{"formula": "cubic diamond (C)", "case": "substitutional Pb dopant (Pb_C)", "xc": "HSE06 hybrid DFT", "d_NN(Pb–C) at q = +1 [Å]": 1.91, "Pb off-site displacement, q = +1 [Å]": 0.02}